r2SCAN gives the (31-3) surface of monoclinic Co5Pt7 (space group Cm) (Co5Pt7 termination above Co5Pt7) a mean specific surface energy of 1.77 J/m^2 and a half the trace of the mean surface stress tensor (tensile positive) of 2.8 N/m. HSE06 predicts that the (130) surface of orthorhombic CaPtO3 (space group Cmcm) (CaO termination above 2 O, from the bulk band edges) has an electron affinity (EA) of 2.11 eV. r2SCAN gives the (110) surface of orthorhombic LaSi2P6 (space group Cmc21) (2 P termination above SiP2, from the bulk band edges) an ionization potential (IP) of 5.16 eV. r2SCAN+rVV10 with HSE06 band edges predicts that the Li(Cd) defect in tetragonal Mg2Cd3Se5 (space group I-4m2) (site 4e at 0 0 0.2) (remark: further charges may be stable) has a (0/−) thermodynamic transition level above the valence band edge of 0.42 eV and a (0/−) thermodynamic transition level below the conduction band edge of 1.83 eV. HSE06 predicts that the (10-10) surface of trigonal BaSrZn2O2Se2 (space group P3m1) (a half-occupied layer of Zn2O2 termination above BaSe, from the bulk band edges) has an electron affinity (EA) of 2.11 eV. r2SCAN gives a random mixed crystal of Zr0.25Ti0.75O2 (space group Pbca) a mixing enthalpy of 18.3 meV/atom, an alloy interaction parameter of 0.293 eV per shared site, a D_calc of 4.41 g cm⁻³ and a relative volume deviation from Vegard's law of 0.3 %. r2SCAN+rVV10 with HSE06 band edges predicts that the Li(Cd) defect in rhombohedral CdGa4Sb4Se (space group R3m) has a (0/−) thermodynamic transition level above the valence band edge of 0.03 eV and a (0/−) thermodynamic transition level below the conduction band edge of 0.77 eV. HSE06 predicts that the (F(O)–Sn(Ga)) defect complex in monoclinic InGaZnO4 (space group P2/m) (an ordered alloy) has a (2+/0) thermodynamic transition level above the valence band edge of 2.73 eV and a (2+/0) thermodynamic transition level below the conduction band edge of 0.26 eV. r2SCAN gives the (100) surface of orthorhombic AgPS (space group Pnma) (S termination above Ag, from the bulk band edges) an electron affinity (EA) of 4.27 eV. r2SCAN with HSE06 band edges predicts that the Na(i) defect in tetragonal rutile SnO2 has a (+/0) thermodynamic transition level below the conduction band edge of 0.02 eV. r2SCAN+U gives a random mixed crystal of Sr6YMn0.75Sc0.25(BO3)6 (space group P-1) a mixing enthalpy of 0.4 meV/atom, an alloy interaction parameter of 0.075 eV per shared site, a total spin moment per atom of 0.09 μB/atom, a D_calc of 4.27 g cm⁻³ and a relative volume deviation from Vegard's law of 0.0 %. HSE06 gives the (100) surface of CsSeCN (space group Pnma) (ending in Se over CsC, from the bulk band edges) an ionization potential (IP) of 5.95 eV.